Computed values

ordered Ta0.5Nb0.5Mo4 in Cmmm, biaxially strained by +1% in the (001) plane by r²SCAN+SOC => energy relative to the unstrained cell 3.505 meV/atom, mean in-plane stress, positive in tension 3.602 GPa